Simulation summary

| Formula | Symmetry | Case | Theory | Remark | Result | measured |
|---|---|---|---|---|---|---|
| CsCl-type AuLu | - | (110) surface plane, d_slab = 9.8 Å | GGA-PBEsol | - | work function 3.61 eV | - |
| NiPt | - | (110) film, about 12 Å thick ({100} on the underlying cubic axes), with Cu for the outermost Pt | GGA-PBEsol | - | work function 4.80 eV | - |
| alpha-TiCl3 | R-3 | - | PET-OMat-S (machine-learned potential) | doubtful: it includes the strain energy of another functional's geometry | E_f -1.79 eV atom⁻¹ | formation enthalpy = -691 kJ/mol (α, BiI3 type) |
| Nb6AsP5 | Imm2 | (010) surface plane, d_slab = 5.0 Å | GGA-PBEsol | - | work function 4.65 eV | - |
| Li4NH | I41/a | - | HSE06@PBE | - | computed band gap 3.16 eV | - |
| Cu2STe | P4mm | 2D sheet, number of layers: 1 | PBE+D3 | doubtful | work function 6.14 eV | - |
| 2H-WSSe | P63mc | sheet, 1 layer | r2SCAN+D3(BJ) | doubtful | valence band maximum below the vacuum level 5.97 eV | - |
| delta-CsPbI3 | Pnma | (010) surface, 7.1 Å film | r²SCAN | - | computed direct gap Eg,dir 2.881 eV | - |
| Ca3GeS | Pnma | - | r2SCAN+rVV10 | doubtful: it includes the strain energy of another functional's geometry | E_f -1.36 eV atom⁻¹ | - |
| Sc2LaS4I | P4/mmm | neutral sulfur-site vacancy, 32-atom supercell, referenced to the pure elements | SevenNet-l3i5 (machine-learned potential) | - | E_f 2.21 eV | - |
| L12 Ag3Mg | - | (111) surface plane, d_slab = 7.1 Å | r²SCAN | - | work function 4.26 eV | - |
| B1 ZrN | - | (110) surface plane, d_slab = 4.9 Å | GGA-PBEsol | doubtful: it includes the strain energy of another functional's geometry | surface energy per unit area 2.97 J/m^2 | - |
| WTiSi4 | F222 | neutral titanium-site vacancy, 36-atom supercell, referenced to the pure elements | PW91 | doubtful: it includes the strain energy of another functional's geometry | E_f 2.75 eV | - |
| Sn2Pb3S4Se | R3m | (11-20) surface plane, d_slab = 4.2 Å | WC | - | CBM depth below vacuum 3.14 eV | - |
| Ti4Ru5Ni | P4/mmm | Fe substituting for Ru (next to 4 Ni, 6 Ru and 4 Ti), 5% Fe | GGA-PBE | - | N(E) within ~0.4 eV of EF 0.712 states/eV per atom; DOS spin polarization near EF -18.61 %; net spin magnetization integrated over the cell 7.392 μ_B; largest single-site spin moment (m_max) 2.416 μ_B | - |
| Cs2NF | - | (100)-oriented film, slab thickness of about 7 Å, indexed in the ordered cell, Cs atoms nearest the surface replaced with K | GGA-PBEsol | - | work function 1.21 eV | - |
| AgIn | Pm | - | GGA-PBEsol | - | N(E) within ~0.4 eV of EF 0.307 states/eV per atom | - |
| alpha-Ga2O3 | - | - | HSE06@PBE | - | computed largest spacing between adjacent energy levels near the Fermi level 4.439 eV; computed occupied-unoccupied gap 4.439 eV | band gap = 5.1 eV (α, corundum) |
| Al6NiRu | P-6m2 | manganese substitutional on ruthenium, on 1 of 4 sublattice sites | LDA | - | N(E) within ~0.4 eV of EF 0.317 states/eV per atom | - |
| Sr2F3Cl | R3m | - | PBEsol+D3(BJ) | - | bulk modulus B 50 GPa | - |
| BiCuOTe | P4/nmm | (100) surface plane, d_slab = 8.0 Å | PBE+D3 | - | valence band maximum below the vacuum level 3.83 eV | - |
| MoWTe4 | C2/m | 2D sheet, number of layers: 3 | PBE+D3(BJ) | - | mean nearest-neighbour (NN) spacing 2.720 angstrom; thickness between the outermost atoms 17.38 angstrom; average spacing between neighboring layers 6.864 angstrom | - |
| GaIn2Se3 | Cm | - | LDA | doubtful: the gap is so narrow that the bands may be crossed or inverted | computed direct gap Eg,dir 0.125 eV | - |
| PbZnPdRu | P4mm | (110) surface plane, d_slab = 9.1 Å | rev-vdW-DF2 | doubtful: it includes the strain energy of another functional's geometry | surface energy per unit area 0.85 J/m^2 | - |